DFT results

HSE03 run on hafnium germanate (HfGeO₄) in No. 115 finished: calculated minimum direct band gap = 2.340 eV